First-principles data

[revTPSS] rhodium silicide Rh2Si (Pnma, no. 62): ΔEf = -0.8 eV/atom